Simulation summary

1. MnSe2 (P-3m1), on the lattice of MnS2: r2SCAN+rVV10 net magnetic moment 1.01 μB/atom; vs measured: MnSe2 (P-3m1): saturation moment per atom = 1.3 μB (monolayer, film, approximate, MBE-grown on GaSe-seeded GaAs)